Calculated properties

According to CAM-B3LYP, SrYAuSe3 (Cmcm) has a calculated widest gap near the Fermi level of 4.834 eV and a calculated gap between filled and empty levels of 4.834 eV. According to r2SCAN0, a neutral native platinum interstitial in PtSe (P4$_{2}$/m) (calculated in a cell of 32 atoms) has a calculated widest gap near the Fermi level of 0.691 eV and a calculated gap between filled and empty levels of 0.691 eV. According to PET-OMAD-S (machine-learned potential), Mg$_{2}$YIn$_{3}$ (Cmmm) has a bulk modulus of 50 GPa. At the AM05 level, a neutral potassium-on-sodium antisite defect in KNaLi$_{2}$S$_{2}$ (P4mm) (calculated in a cell of 24 atoms) shows a calculated widest gap near the Fermi level of 2.904 eV and a calculated gap between filled and empty levels of 2.904 eV. At the r2SCAN-L level, a substitutional bismuth impurity at the tin site (2-fold site) in Sn$_{2}$InSbSe$_{5}$ (P2$_{1}$) (1 in every 8 substituted) (remark: doubtful: it includes the strain energy of another functional's geometry) shows a substitution energy of 0.58 eV. At the DFT-LDA level, a (110)-oriented surface of BaSrAl$_{2}$ (Cmcm) (13.1 Å thick film) shows a work function of 2.29 eV. At the r2SCAN meta-GGA level, LaYSc$_{6}$ (P-6m2) shows a lattice constant a of 6.872 Å and a lattice constant c of 5.366 Å. According to HSE06 hybrid DFT, a substitutional antimony impurity at the molybdenum site in W$_{3}$MoSe$_{4}$Te$_{4}$ (P-6m2) (1 in every 4 substituted) (remark: doubtful: it includes the strain energy of another functional's geometry) has a substitution energy of 4.17 eV. At the vdW-DF3-opt1 level, a neutral P vacancy in CaNi4AsP2 (P4/mmm) (32-atom cell, from the pure elements) (remark: doubtful: it includes the strain energy of another functional's geometry) shows a formation energy of 2.95 eV. At the r2SCAN meta-GGA level, KScRu$_{2}$O$_{6}$ (Imm2) shows a net magnetic moment of 0.40 μB per atom. According to r2SCAN meta-GGA, the (110) surface of K2NaIrH6 (Fm-3m) (5.7 Å film) has a surface energy of 0.47 J/m². According to TM, Sb substituting for Mn in τ-MnAl (P4/mmm) (1 in 16) has a density of states within about 0.4 eV of the Fermi level of 0.543 states/eV per atom, a spin polarisation near the Fermi level of -31.63 %, a net spin moment of the cell of 36.89 μB and a largest spin moment on one atom of 2.751 μB. According to MACE-MPA-0 (machine-learned potential), As substituting for P (next to 4 Sc, 4 Ti and 1 Zr) in ScZrTi2P2 (I4mm) (1 in 10) has a substitution energy of 0.44 eV. At the DFT (PBEsol) level, AgHg$_{3}$SbO$_{6}$ (R-3c) shows an elastic constant C44 of 20.07 GPa, a Poisson's ratio (Hill average) of 0.321, a longitudinal speed of sound in a polycrystal of 3.070 km/s, a transverse speed of sound in a polycrystal of 1.577 km/s and an elastic Debye temperature of 212.2 K. At the vdW-DF level, monoclinic ferric arsenate (P2$_{1}$/c) (remark: not the ground state) shows a calculated band gap of 0.66 eV. According to MACE-MPA-0 (machine-learned potential), a (11-20)-oriented surface of CoAg$_{3}$Al$_{3}$ (R3m) (4.3 Å thick film) has a surface energy of 0.99 J/m². At the PBEsol+DMFT level, HfTiIr4Ga2 (Cmmm) shows a largest lasting moment of a d shell in the paramagnet of 0.000 μB, a largest instantaneous moment of a d shell of 1.498 μB and a mass enhancement of the quasiparticles of 1.026. At the HSE06+D3 level, a sheet of SiTe (Cmc21) (3 layers) shows a cleavage energy of 0.22 J/m². At the HSE06+D3 level, an ultrathin sheet of NiO$_{2}$ (nickel dioxide) (R-3m) (2-layer-thick film) shows an ionization potential of 9.73 eV. According to TM, a substitutional aluminum impurity at the indium site in HfAuIn (P-6m2) (1 in every 12 substituted) (remark: doubtful) has a density of states within about 0.4 eV of the Fermi level of 0.490 states/eV per atom. At the DFT-LDA level, a substitutional zirconium impurity at the calcium site in Ca$_{2}$PdCuP$_{2}$ (P-6m2) (1 in every 18 substituted) (remark: doubtful) shows a density of states within about 0.4 eV of the Fermi level of 0.292 states/eV per atom. At the rev-vdW-DF2 level, a substitutional bismuth impurity at the lead site in PbZnSe$_{2}$ (P6$_{3}$mc) (1 in every 8 substituted) shows a calculated widest gap near the Fermi level of 0.477 eV and a calculated gap between filled and empty levels of 0.000 eV. According to r2SCAN meta-GGA, TaSe$_{2}$ (tantalum diselenide) (R-3m) has a density of states within about 0.4 eV of the Fermi level of 0.466 states/eV per atom. At the PET-MAD-S 1.6 (machine-learned potential) level, Cd$_{3}$HgGe$_{2}$Te$_{8}$ (C2) shows a transverse speed of sound in a polycrystal of 1.439 km/s and an elastic Debye temperature of 145.6 K.